- gas-phase reaction SiHCl(OCH3)2 + CH3OH → SiH(OCH3)3 + HCl: r2SCAN-D4//ωB97X-D3(BJ) (remark: the same calculation in ωB97M-V missed its lab check on activation energies) enthalpic barrier at 298 K from infinitely separated reactants along the singlet reaction path 41.1 kJ mol⁻¹